1. cadmium oxide (No. 87), neutral Cd monovacancy, 24-atom supercell, Cd-rich conditions: PET-OMat-S (machine-learned potential) defect formation energy 4.56 eV
2. Ca2AuNi3Ge4 (No. 115), neutral Ge-on-Ni antisite defect (4-fold site), 30-atom supercell, elemental reference states: HSE defect formation energy 0.00 eV
3. ordered Sr4As0.5P2.5 (No. 82), neutral H in an interstitial position, 28-atom supercell, elemental reference states: GGA-PBEsol defect formation energy -0.62 eV
4. ordered Ba0.25Ca0.75Se (No. 194), neutral native Ca interstitial, 48-atom supercell, elemental reference states: GGA-PBEsol (remark: doubtful) defect formation energy 2.82 eV